Calculated properties

- Li2AgF3 (P-3m1): HSE06 hybrid DFT calculated band gap 3.95 eV
- C6H8O2N3Cl (P21/c): GW (G0W0@r²SCAN) calculated band gap 5.00 eV
- brucite MDH (P-3m1): HSE06 hybrid DFT calculated band gap 6.23 eV
- YZrF7 (P21): HSE06 hybrid DFT calculated band gap 8.42 eV